DFT results

According to ωB97M-V//ωB97X-D3(BJ), the gas-phase silylation MoO2(acac)2 + SiHCl3 → MoO2(SiCl3)(acac) + Hacac (Hacac: acetylacetone (enol), acac: acetylacetonate) has an Eckart-barrier tunneling enhancement factor at the highest saddle point at 100 °C of 6.1, an Eckart-barrier tunneling enhancement factor at the highest saddle point at 200 °C of 2.7, an Eckart-barrier tunneling enhancement factor at the highest saddle point at 300 °C of 1.9 and an Eckart-barrier tunneling enhancement factor at the highest saddle point at 400 °C of 1.6. According to ωB97M-V//ωB97X-D3(BJ) (ωB97X-V for some structures), the vapor-phase abstraction reaction of W(CH3)6 with oxygen atoms producing W(CH2)(CH3)5 and OH has an Eckart-barrier tunneling enhancement factor at the highest saddle point at 100 °C of 1, an Eckart-barrier tunneling enhancement factor at the highest saddle point at 200 °C of 1, an Eckart-barrier tunneling enhancement factor at the highest saddle point at 300 °C of 0.99 and an Eckart-barrier tunneling enhancement factor at the highest saddle point at 400 °C of 0.98. According to ωB97M-V//ωB97X-D3(BJ), the gas-phase oxidative addition of H2S to RhCl(PF3) to form RhH(SH)Cl(PF3) has an Eckart tunneling correction factor for the highest transition state on the singlet pathway at 100 °C of 1, an Eckart tunneling correction factor for the highest transition state on the singlet pathway at 200 °C of 1, an Eckart tunneling correction factor for the highest transition state on the singlet pathway at 300 °C of 1 and an Eckart tunneling correction factor for the highest transition state on the singlet pathway at 400 °C of 1. At the ωB97M-V//ωB97X-D3(BJ) level, the gas-phase oxidative insertion of Rh(cod)(acac) into CH3OH to form RhH(CH3O)(cod)(acac) (acac: acetylacetonate, cod: 1,5-cyclooctadiene) shows an Eckart-barrier tunneling enhancement factor at the highest saddle point at 100 °C of 2.8, an Eckart-barrier tunneling enhancement factor at the highest saddle point at 200 °C of 1.8, an Eckart-barrier tunneling enhancement factor at the highest saddle point at 300 °C of 1.5 and an Eckart-barrier tunneling enhancement factor at the highest saddle point at 400 °C of 1.3. According to ωB97M-V//ωB97X-D3(BJ), the gas-phase protolysis Hf(N(CH3)2)3Cp + CH3OH → Hf(N(CH3)2)2(CH3O)Cp + HN(CH3)2 has an Eckart-barrier tunneling enhancement factor at the highest saddle point at 100 °C of 1, an Eckart-barrier tunneling enhancement factor at the highest saddle point at 200 °C of 1, an Eckart-barrier tunneling enhancement factor at the highest saddle point at 300 °C of 1 and an Eckart-barrier tunneling enhancement factor at the highest saddle point at 400 °C of 1. According to ωB97M-V//ωB97X-D3(BJ), the gas-phase protolysis Pt(CH3)2(cod) + CH3CH2OH → Pt(CH3CH2O)(CH3)(cod) + CH4 (cod: 1,5-cyclooctadiene) has an Eckart-barrier tunneling enhancement factor at the highest saddle point at 100 °C of 4.6, an Eckart-barrier tunneling enhancement factor at the highest saddle point at 200 °C of 2.3, an Eckart-barrier tunneling enhancement factor at the highest saddle point at 300 °C of 1.7 and an Eckart-barrier tunneling enhancement factor at the highest saddle point at 400 °C of 1.5. According to ωB97M-V//ωB97X-D3(BJ), the gas-phase abstraction Si(CH3)3(N(CH3)2) + CF3 → Si(CH3)3(N(CH2)(CH3)) + CHF3 has an Eckart-barrier tunneling enhancement factor at the highest saddle point at 100 °C of 1.5, an Eckart-barrier tunneling enhancement factor at the highest saddle point at 200 °C of 1.3, an Eckart-barrier tunneling enhancement factor at the highest saddle point at 300 °C of 1.2 and an Eckart-barrier tunneling enhancement factor at the highest saddle point at 400 °C of 1.2. At the ωB97M-V//ωB97X-D3(BJ) level, the gas-phase proton-transfer reaction W(OH)Cl4 + H2O → W(OH)2Cl3 + HCl shows an Eckart-barrier tunneling enhancement factor at the highest saddle point at 100 °C of 1.2, an Eckart-barrier tunneling enhancement factor at the highest saddle point at 200 °C of 1.1, an Eckart-barrier tunneling enhancement factor at the highest saddle point at 300 °C of 1.1 and an Eckart-barrier tunneling enhancement factor at the highest saddle point at 400 °C of 1.1. At the ωB97M-V//ωB97X-D3(BJ) level, the formation of RhH(Me-amd)(SiHCl2)(CO)2 from Rh(Me-amd)(CO)2 and SiH2Cl2 by gas-phase oxidative addition (Me-amd: N,N'-dimethylacetamidinate) shows an Eckart-barrier tunneling enhancement factor at the highest saddle point at 100 °C of 1, an Eckart-barrier tunneling enhancement factor at the highest saddle point at 200 °C of 1, an Eckart-barrier tunneling enhancement factor at the highest saddle point at 300 °C of 1 and an Eckart-barrier tunneling enhancement factor at the highest saddle point at 400 °C of 1. According to ωB97M-V//ωB97X-D3(BJ), the gas-phase protolysis Pt(acac)2 + (CH3)3CNH2 → Pt((CH3)3CNH)(acac) + Hacac (Hacac: acetylacetone (enol), acac: acetylacetonate) has an Eckart-barrier tunneling enhancement factor at the highest saddle point at 100 °C of 1, an Eckart-barrier tunneling enhancement factor at the highest saddle point at 200 °C of 1, an Eckart-barrier tunneling enhancement factor at the highest saddle point at 300 °C of 1 and an Eckart-barrier tunneling enhancement factor at the highest saddle point at 400 °C of 1. According to ωB97M-V//ωB97X-D3(BJ), the gas-phase protolysis Pt(CH3)2(NH2)Cp + NH3 → Pt(CH3)(NH2)2Cp + CH4 has an Eckart-barrier tunneling enhancement factor at the highest saddle point at 100 °C of 5.1, an Eckart-barrier tunneling enhancement factor at the highest saddle point at 200 °C of 2.4, an Eckart-barrier tunneling enhancement factor at the highest saddle point at 300 °C of 1.8 and an Eckart-barrier tunneling enhancement factor at the highest saddle point at 400 °C of 1.5. At the ωB97M-V//ωB97X-D3(BJ) level, gas-phase ligand exchange between IrCl(CO)3 and SiH(CH3)3 to form IrH(CO)3 and SiCl(CH3)3 shows an Eckart-barrier tunneling enhancement factor at the highest saddle point at 100 °C of 1, an Eckart-barrier tunneling enhancement factor at the highest saddle point at 200 °C of 1, an Eckart-barrier tunneling enhancement factor at the highest saddle point at 300 °C of 1 and an Eckart-barrier tunneling enhancement factor at the highest saddle point at 400 °C of 1. At the ωB97M-V//ωB97X-D3(BJ) level, gas-phase ligand exchange between AlH(CH3)2 and SnCl4 to form AlH(CH3)Cl and Sn(CH3)Cl3 shows an Eckart-barrier tunneling enhancement factor at the highest saddle point at 100 °C of 1, an Eckart-barrier tunneling enhancement factor at the highest saddle point at 200 °C of 1, an Eckart-barrier tunneling enhancement factor at the highest saddle point at 300 °C of 1 and an Eckart-barrier tunneling enhancement factor at the highest saddle point at 400 °C of 1. At the ωB97M-V//ωB97X-D3(BJ) level, the gas-phase silylation MoO2(acac)2 + SiH2Cl2 → MoO2(SiHCl2)(acac) + Hacac (Hacac: acetylacetone (enol), acac: acetylacetonate) shows an Eckart-barrier tunneling enhancement factor at the highest saddle point at 100 °C of 1, an Eckart-barrier tunneling enhancement factor at the highest saddle point at 200 °C of 1, an Eckart-barrier tunneling enhancement factor at the highest saddle point at 300 °C of 1 and an Eckart-barrier tunneling enhancement factor at the highest saddle point at 400 °C of 1. At the ωB97M-V//ωB97X-D3(BJ) level, the bimolecular gas-phase O-transfer step from RhCl(PF3)2 + N2O to RhOCl(PF3)2 + N2 (remark: spin-contaminated) shows an Eckart tunneling correction factor for the highest transition state on the singlet pathway at 100 °C of 2.4, an Eckart tunneling correction factor for the highest transition state on the singlet pathway at 200 °C of 1.7, an Eckart tunneling correction factor for the highest transition state on the singlet pathway at 300 °C of 1.4 and an Eckart tunneling correction factor for the highest transition state on the singlet pathway at 400 °C of 1.3.